Computed values

short-circuited SrRuO$_3$/BaTiO$_3$/SrRuO$_3$ (001) capacitor with a tetragonal P4mm film and SrO-terminated electrodes, 17 cation planes thick, ending in TiO2, cubic perovskite SrRuO3 strained to fit the film, abrupt single-domain model, with Hf in place of all the outermost cations at its top interface, polarized away from the top interface, at the interface that the polarization points away from | r2SCAN+rVV10 (remark: not checked against measurements) | density of atomic contacts across the interface between film-side Hf and electrode-side O 6.4 per nm² | min. contact length (film Hf to electrode O) 2.15 Å | mean separation of film Hf and electrode O atoms in contact across the interface 2.15 Å | density of atomic contacts across the interface between film-side O and electrode-side Sr 25.4 per nm² | min. contact length (film O to electrode Sr) 2.75 Å | mean separation of film O and electrode Sr atoms in contact across the interface 2.75 Å
Pca21 Hf$_{0.5}$Zr$_{0.5}$O$_2$(001) capacitor with LaO-terminated LaNiO$_3$(001) electrodes under short-circuit boundary conditions, 8 cation planes thick, ordered alloy, cubic perovskite LaNiO3 strained to fit the film, abrupt single-domain model, polarization counted from cubic fluorite, at the interface that the polarization points away from | r2SCAN+rVV10 (remark: not checked against measurements; the electrode is strained by up to 6.2%; an electrode reconstructed) | density of atomic contacts across the interface between film-side Hf and electrode-side O 3.8 per nm² | min. contact length (film Hf to electrode O) 2.10 Å | mean separation of film Hf and electrode O atoms in contact across the interface 2.10 Å | density of atomic contacts across the interface between film-side O and electrode-side La 15.1 per nm² | min. contact length (film O to electrode La) 2.41 Å | mean separation of film O and electrode La atoms in contact across the interface 2.45 Å